First-principles data

With r2SCAN+rVV10, we obtain for ordered CsTaTe₁.₅S₁.₅ (space group #8) a mass density of 4.83 g/cm^3 and an atomization energy per atom of 4.36 eV/atom.
Calculations on LiSn₄Se₈ (lithium tin selenide) (space group #216) with DFT (r2SCAN) yield a magnetic moment per atom of 0.00 μB per atom.
When CrB2 (P6/mmm) is measured, the density is 5.15 g/cm³. Calculations on AlB2-type CrB₂ with DFT (r2SCAN) yield a mass density of 5.21 g/cm^3, a decomposition energy (negative if stable) of -12 meV/atom, an atomization energy per atom of 5.64 eV/atom and a Fermi-level density of states of 0.37 per eV per atom.
With r2SCAN+rVV10, we obtain for SmAgTe₂ (samarium silver telluride) (space group #113) (remark: 4f moments left out) a magnetic moment per atom of 0.00 μB per atom.